First-principles data

AgIn4 (I4/mmm) by HSE (remark: doubtful) -> average DOS within approximately ±0.2 eV of the Fermi level 0.317 states/eV per atom
(110) LaZnAl surface (C2/m, monoclinic), thickness t = 3.9 Å by BLYP (remark: doubtful: it includes the strain energy of another functional's geometry) -> E_surf 0.98 J m-2
Pb5S2Se3 (Immm, orthorhombic) by HSEsol -> theoretical bandgap 0.72 eV
(100) Zr2PtGe surface (P2_1/m, monoclinic), thickness t = 10.2 Å by r²SCAN -> workfunction 3.88 eV
Y6BiP2Te3 (P-1), Sc substituting for Y (next to 1 Bi, 2 P and 3 Te), 1 in 18 by GGA-PBEsol -> ΔE_sub 0.57 eV
MnHfSb2 (P-3m1), (10-10) surface, 13.7 Å film by HSE (remark: doubtful) -> workfunction 4.83 eV
AlN, aluminum-site chromium, on 1 of 36 sublattice sites by r²SCAN -> unit cell dimension a 3.113 angstrom, lattice constant c 4.977 angstrom, average distance from the dopant site to its 4 nearest neighbors 1.963 angstrom, relative change in mean atomic volume 0.369 %
HfPt3Se6Te2 (P3m1, trigonal) by r²SCAN -> average DOS within approximately ±0.4 eV of the Fermi level 0.252 states/eV per atom